DFT results

Compound & System & Functional & Si-O Wiberg bond order (bond to the leaving group) & Intrinsic atomic orbital charge on the central Si [e] & Intrinsic atomic orbital charge on the leaving O [e] \\
\hline
second intermediate state on the reaction path for Si–O bond rupture by H₃PO₄ in water-solvated SiF₃-OSi(OH)₃ (cluster model for SiO₂) & 4 further explicit waters, etchant at 1 mol/L, associative path; at this point: adduct & ωB97M-V/SMD//B3LYP-D4 & 0.55 & 1.95 & -1.04 \\